## additional N atom in a-W₆₄B₂₀N₁₆, mean across supercells, equilibrium occupancy θ = 0.5 at the most stable site, ideal N₂ gas
r2SCAN results
remark: not checked against measurements; a site's energy may be too low, if the glass itself settled; a most stable site has a host atom moved to another place, and a lower one may have been missed; a cell of the glass isn't fully settled; a learned potential made the glass
log10 of the gas pressure in bar (25 °C): -29.9
log10 of the gas pressure in bar (100 °C): -22.1
log10 of the gas pressure in bar (400 °C): -8.3